Calculated properties

Formula; Symmetry; System; Functional; Remark; Result
unsupported 5-cation-layer Hf0.5Zr0.5O2 (-111) slab cleaved from the monoclinic P21/c phase; -; Hf and Zr planes interleaved one by one, +1.5% applied biaxial strain, both faces bare; LDA on r2SCAN+rVV10 geometries; not checked against measurements; "E_surf (mean of both faces, relative to the equally strained crystal) 1.39 J/m2; E_rel (ref. bulk m-phase, P21/c, at zero strain) 436.0 meV per cation; ΔE_bulk of the parent crystal at the same strain vs. the strain-free m-phase (P21/c) 41.8 meV per cation; abs(E_vac(top face) − E_vac(bottom face)) 0.01 eV"
intermetallic Mo3Al; Pm-3n; (110) surface plane, outer planes as cut: Mo2/Al2/Mo2/Mo2 at depths of 0.0/0.9/1.8/2.6 Å; optB88-vdW//rev-vdW-DF2; not checked against measurements; E_surf (at mid-range chemical potentials) 2.75 J/m2
unsupported 6-cation-layer ZrO2 (100) slab cleaved from the monoclinic P21/c phase; -; under -3% biaxial strain, clean surfaces; r2SCAN on r2SCAN+rVV10 geometries; not checked against measurements; "E_surf (mean of both faces, relative to the equally strained crystal) 1.83 J/m2; E_rel (ref. bulk m-phase, P21/c, at zero strain) 580.9 meV per cation; ΔE_bulk of the parent crystal at the same strain vs. the strain-free m-phase (P21/c) 85.8 meV per cation; abs(E_vac(top face) − E_vac(bottom face)) 0.00 eV"
freestanding (101)-oriented HfO2 thin film 6 cation layers thick, cut from the ferroelectric orthorhombic Pca2_1 phase; -; Ps along c, 1×2 surface mesh, O²⁻ added to and removed from the positive and negative faces respectively, 1 each per 73 Å² cell; HSE06 on r2SCAN+rVV10 geometries; not checked against measurements; "E_surf (mean of both faces) 1.72 J/m2; ΔE vs. bulk monoclinic (P21/c) 725.0 meV per cation; energy of the parent bulk crystal relative to the bulk monoclinic (P21/c) phase 72.4 meV per cation; reaction energy per pair of charges placed on the surfaces, relative to the clean slab (negative if favourable) -1.837 eV; vacuum-level shift on going from the negatively to the positively polarised face 0.31 eV; change in ionization potential relative to the bare film (from the bulk VBM, averaged over both surfaces) 0.15 eV"
unsupported 12-cation-layer slab model of the (10-10) surface of α-Al2O3 (corundum, R-3c); -; indices based on a 4.8 × 4.8 × 13.0 Å unit cell, F substituted for 3 O per 62 Å² on each face, 2 F per O removed; PBEsol on r2SCAN+rVV10 geometries; not checked against measurements; "E_surf (mean of both faces, relative to the crystal and free HF and H2O at 0 K) 0.49 J/m2; energy relative to the bulk α (corundum, R-3c) phase and free HF and H2O at 0 K 78.4 meV per cation; reaction energy relative to the bare film per O replaced by 2 F, consuming HF and releasing H2O (negative if favorable) -2.314 eV; abs(E_vac(top face) − E_vac(bottom face)) 0.01 eV"
free-standing (100) film of 6 cation layers cut from body-centred tetragonal (P42/mnm) ZnO; -; bare slab, Miller indices for a 5.5 × 5.5 × 3.3 Å cell; r2SCAN on r2SCAN+rVV10 geometries; not checked against measurements; "E_surf (mean of both faces) 0.77 J/m2; E − E_bulk(wurtzite, P63mc) 208.4 meV per cation; energy of the crystal that it was cut from relative to the bulk wurtzite (P63mc) phase 65.5 meV per cation; abs(E_vac(top face) − E_vac(bottom face)) 0.01 eV"
VAl3; I4/mmm; (102) surface, axes: 3.8 × 3.8 × 8.3 Å; optB88-vdW//rev-vdW-DF2; not checked against measurements; E_surf 2.01 J/m2
iridium monosilicide; Pnma; (110) surface plane, outer planes as cut: Ir2/Si/Si/Ir2 at depths of 0.0/0.5/0.9/1.4 Å, axes: 5.6 × 3.3 × 6.3 Å; rev-vdW-DF2; not checked against measurements; "E_surf (at mid-range chemical potentials) 2.56 J/m2; E_surf (Si-poor limit) 2.41 J/m2; E_surf (Si-rich limit) 2.71 J/m2"
a free-standing (101) film of 6 cation layers cut from rutile (P42/mnm) SnO2; -; bare; r2SCAN on r2SCAN+rVV10 geometries; not checked against measurements; "E_surf (mean of both faces) 1.72 J/m2; E − E_bulk(rutile, P42/mnm) 487.3 meV per cation; abs(E_vac(top face) − E_vac(bottom face)) 0.00 eV"
a free-standing (-201) film of 6 cation layers cut from β (C2/m) Ga2O3; -; indexed on a 12.2 × 3.0 × 5.8 Å cell, 2×1 cell, with 2 × (O replaced by 2 F) on each face per 45 Å² cell; PBEsol on r2SCAN+rVV10 geometries; not checked against measurements; "E_surf (mean of both faces, relative to the crystal and free HF and H2O at 0 K) -0.18 J/m2; energy relative to the bulk β (C2/m) phase and free HF and H2O at 0 K -42.5 meV per cation; reaction energy relative to the bare film per O replaced by 2 F, consuming HF and releasing H2O (negative if favorable) -1.535 eV; abs(E_vac(top face) − E_vac(bottom face)) 0.00 eV"
nickel monoaluminide; Pm-3m; (3 -1 1)-oriented surface, unreconstructed, vicinal to Al-ended (100), second lowest-energy edge termination in PBEsol at midway chemical potentials, whose least coordinated atom is Al with 6 neighbours, stoichiometric; RPBE on rescaled PBEsol geometries; not checked against measurements; E_surf (chemical potentials midway between the pure elements' limits) 1.92 J/m2
freestanding anatase-phase (I41/amd) TiO2 nanosheet with (100) faces and 8 cation layers; -; 2 by 1 cell, each surface having taken up 10 H2O for every 72 Å²; PBEsol on r2SCAN+rVV10 geometries; the same calculation in r2SCAN+rVV10 missed its lab check; "E_surf (mean of both faces, relative to the crystal and free H2O at 0 K) -1.07 J/m2; ΔE per adsorbed H2O with respect to the clean film (negative when adsorption is favored) -0.790 eV"
free-standing rs-MgO(210) (bulk space group Fm-3m, thickness of 5 cation layers); -; before adsorption; PBEsol on r2SCAN+rVV10 geometries; not checked against measurements; "E_surf (mean of both faces) 1.84 J/m2; energy relative to the bulk rock salt (Fm-3m) phase 901.7 meV per cation; abs(E_vac(top face) − E_vac(bottom face)) 0.00 eV"
elemental ruthenium; P63/mmc; (40-41) surface plane, vicinal surface without reconstruction, (10-10) terraces ending in two closely spaced planes, edge termination ranked second in stability by PBEsol, whose most undercoordinated atom is 6-coordinate Ru; RPBE on rescaled PBEsol geometries; not checked against measurements; E_surf 2.89 J/m2
TiN; Fm-3m; (553) surface, unreconstructed, vicinal to N-ended (111), lowest-energy edge termination in PBEsol at midway chemical potentials, whose least coordinated atom is N with 3 neighbours, with 0.67 fewer N atoms per period than the crystal and its terraces would have; RPBE on rescaled PBEsol geometries; "not checked against measurements; a single point with large forces left, so relaxing it would change the energy"; E_surf (chemical potentials midway between the pure elements' limits) 2.63 J/m2
iridium; Fm-3m; (401) surface plane, unreconstructed (100) vicinal; r2SCAN+rVV10 on rescaled PBEsol geometries; not checked against measurements; E_surf 3.69 J/m2